A surface W atom (bonded to H and 10 W; level with the adsorbate-free surface's top heavy atom) beside intact adsorbed ZnEt2 on W(110) (clean surface) (θ = 0.88 nm⁻²) was studied in RPBE ΔSCF on r2SCAN+rVV10 geometries (remark: its lab check passed, but had no case like this; at best metastable, as a reacted form is lower), where its core-level W 4f7/2 binding energy (from the Fermi level, calibrated to one measured line) equals 31.19 eV and its core-level W 4f7/2 binding-energy shift (relative to the substrate's own line) equals -0.20 eV.
Within r2SCAN ΔSCF on r2SCAN+rVV10 geometries, a W atom (bonded to 4 N, and to Ir of the surface) of intact adsorbed W(NtBu)2(NMe2)2 on bare Ir(111) (coverage 0.63 per nm²) (remark: its lab check passed, but had no case like this; its calibration, in a metal, may not carry over; less sure for a transition metal in a compound) is found to have a core-level W 4f7/2 binding energy (from the Fermi level, calibrated to one measured line) of 32.53 eV.